{"formula": "gaseous Zn(C5Me5)2", "xc": "PBE0-D3(BJ)", "shortest Zn-C distance (centre to ligand) [Å]": 1.982, "longest Zn-C distance (centre to ligand) [Å]": 3.256, "intrinsic atomic orbital charge on the central Zn [e]": 1.42, "Bader charge on the central Zn [e]": 0.91}
{"formula": "oxygen vacancy in amorphous indium–gallium–zinc oxide (In:Ga:Zn atomic ratio 2:3:1)", "xc": "HSE06 (relaxed in HSE06)", "remark": "a learned potential made the glass; probably too shallow; leaves out levels buried in the valence band; some of its traps are shallow in r2SCAN, and may ionise in a larger cell", "standard deviation over sites of the filled Kohn-Sham defect level (charge 0) [eV]": 0.44}
{"formula": "amorphous MoO3 with 4.1 OH per nm² (a model of molybdenum's native oxide)", "case": "tricarbonyl(2,3-dimethylbutadiene)ruthenium adsorbed, 1.46 nm² cell", "xc": "optB88-vdW//r2SCAN+rVV10", "remark": "not checked against measurements; an electron probably moves on adsorption; one patch of a glass that a learned potential made", "molecular adsorption energy (negative if bound) [eV]": -1.14}
{"formula": "Al at the Cu(111)/β-Si3N4(0001) coincidence interface", "case": "most energetically favourable site, 1 impurity atom per 0.50 nm², cell matching 9:1, misorientation 0°, strain on Si3N4 -0.3%/-0.3%", "xc": "r2SCAN", "remark": "an idealized interface, with no sites tried inside the Si3N4", "shortest Al-N distance from the solute [Å]": 1.90, "shortest Al-Cu distance from the solute [Å]": 2.47, "shortest Al-Si distance from the solute [Å]": 2.58, "Bader charge of the Al solute [e]": 1.98, "Voronoi volume of the Al solute [Å³]": 12.2}
{"formula": "the gas-phase reaction BMe2(NHEt) → BMe2(NH2) + C2H4", "xc": "transition-state theory on ωB97M(2)//PBE0-D3(BJ)", "remark": "not checked against measurements", "log10 of the high-pressure rate constant in s⁻¹ (200 °C)": -26.3, "log10 of the high-pressure rate constant in s⁻¹ (300 °C)": -19.3, "log10 of the high-pressure rate constant in s⁻¹ (400 °C)": -14.4}
{"formula": "polar orthorhombic (Pca21) HfO2", "case": "clamped to the polar phase's (101) plane at 0% biaxial strain, in its own lowest orientation", "xc": "r2SCAN", "remark": "not checked against measurements", "energy relative to the polar Pca21 film [meV per formula unit]": 0.0}
{"formula": "single V atom on free-standing graphene with a six-atom vacancy (one ring removed) whose 6 edge atoms are each terminated by one H", "xc": "RPBE on r2SCAN+rVV10 geometries", "remark": "the same calculation in r2SCAN+rVV10 missed its lab check", "binding energy (at its deepest site, against the free atom, positive if bound) [eV]": 1.20, "energy relative to the free atom (at the transition state for passing through) [eV]": -0.17, "energy relative to an adatom on the pristine sheet (at its deepest site) [eV]": -0.54, "energy relative to an adatom on the pristine sheet (at the transition state for passing through) [eV]": 0.49}
{"formula": "a regular Si-N bond near the interface of nitrided SiO2 on the polar faces of 4H-SiC", "case": "0.3 Å into the amorphous SiO2 from interface 1, the Si face, (0001), of 4H-SiC against nitrided SiO2, total charge 0, reaction: Si-N + H2 → Si-H + H-N", "xc": "r2SCAN", "remark": "one path at one site in one model; more than one step, with one saddle converged; not checked against measurements", "energy of the transition state relative to the neutral site alone and H2 in the gas [eV]": 2.47}
{"formula": "first transition state in the aqueous cleavage of the Hf-N bond of Hf(OH)3-NH2 (a cluster model of the oxidised surface of a nitride of Hf) by HF with H3O⁺", "case": "3 further explicit waters, etchant at 1 mol/L, its parts already together, a path on which the metal first binds the new group; at this point: Hf-F forms", "xc": "ωB97M-V/SMD//B3LYP-D4", "Hf-N Wiberg bond order (bond to the leaving group)": 0.41, "intrinsic atomic orbital charge on the central Hf [e]": 1.75, "intrinsic atomic orbital charge on the leaving N [e]": -0.78, "Hf-F Wiberg bond order (forming bond)": 0.10}
{"formula": "Cl + SiHCl3 → HCl + SiCl3 (abstraction, gas phase)", "xc": "CCSD(T)//ωB97X-D3(BJ)", "remark": "the same calculation in ωB97M-V missed its lab check on activation energies", "activation enthalpy at 298 K (from separated reactants, doublet path) [kJ/mol]": -0.7}
{"formula": "the third transition state in the aqueous cleavage of the Si-O bond of Si(OH)2-O in the ring Si(OH)2O(Si(OH)2O)3 (a cluster model of SiO2) by acid hydrolysis with H3O⁺", "case": "3 further explicit waters, etchant at 1 mol/L, associative path; at this point: Si-O breaks and H transfer", "xc": "B3LYP-D4/C-PCM", "Si-O distance (bond to the leaving group) [Å]": 2.249, "magnitude of the imaginary frequency [cm-1]": 139}
{"formula": "amorphous oxide with a metal composition of In:Ga:Zn = 3:1:2", "case": "O atom (bonded to 2 In and 1 Zn at 1.87 to 2.06 Å), melt-quench model no. 2, without defects", "xc": "r2SCAN", "remark": "such values missed their lab check; a learned potential made the glass", "quadrupole coupling C_Q of ¹⁷O [MHz]": 3.38, "field-gradient asymmetry η": 0.79}